DFT results

tetragonal Fe2Ba2O5 in P4/mmm, moments alternating up-down-up-down | r²SCAN (remark: doubtful) | energy relative to the FM-initialized state: -222.7 meV per Fe atom
Cu2B2S3Se in Pc | PET-MAD-S 1.6 (machine-learned potential) | volume per atom: 14.7 Å³ per atom